First-principles data

- HfNiGa in No. 189, (0001) surface plane, no spin: r2SCAN surface energy 2.26 J/m2
- CuTl2P in No. 160, (0001) surface plane: r²SCAN+rVV10 surface energy 0.18 J/m2
- Zr2Se in No. 58, (110) surface plane: r2SCAN surface energy 1.38 J/m2
- NiAs-type BaO, (20-23) surface plane: r2SCAN surface energy 0.66 J/m2
- ZnNiGeO4 in P4122, (001) surface: r²SCAN+U surface energy 1.28 J/m2
- YAuO3 in No. 57, (111) surface plane: r2SCAN surface energy 1.04 J/m2
- Zr3NbCo8 in R3m, (0001) surface: r2SCAN surface energy 2.43 J/m2
- Cd11In in No. 141, (310) surface plane: r2SCAN (remark: perhaps lowered by a distortion) surface energy 0.48 J/m2
- SmCuSb2 in P4/nmm, (112) surface: r2SCAN surface energy 0.81 J/m2
- W5Si3N in No. 193, (10-11) surface plane: r2SCAN (remark: perhaps lowered by a distortion) surface energy 1.75 J/m2
- MgAuGa in No. 189, (20-21) surface plane: r2SCAN surface energy 0.96 J/m2
- TaZn2Al in No. 123, (110) surface plane: r2SCAN surface energy 2.09 J/m2
- Zr5Al3 in No. 140, (110) surface plane: r2SCAN surface energy 1.81 J/m2
- Ag2TeS3 in Cc, (010) surface: r²SCAN+rVV10 surface energy 0.46 J/m2
- ZrAuGa in No. 187, (20-23) surface plane: PBEsol surface energy 1.80 J/m2
- MgSc2S4 thiospinel, (310) surface plane: r2SCAN surface energy 0.78 J/m2
- Pr2SeS2 in No. 62, (100) surface plane: r2SCAN surface energy 0.53 J/m2
- Tl2SnO3 in No. 62, (101) surface plane: r2SCAN surface energy 0.25 J/m2
- TaZnAl in No. 63, (023) surface plane: r2SCAN surface energy 2.29 J/m2
- palmierite-type Ba3Nb2O8, (10-11) surface plane: r2SCAN surface energy 0.61 J/m2
- AgCu2AsTe4 in I-4, (102) surface: r2SCAN surface energy 0.25 J/m2
- L12 Fe3Pt in Pm-3m, (100) surface: r2SCAN surface energy 2.33 J/m2
- Sc4As3S in No. 65, (201) surface plane: r2SCAN surface energy 0.68 J/m2
- K3AsSe3 in P213, (211) surface: r²SCAN+rVV10 surface energy 0.36 J/m2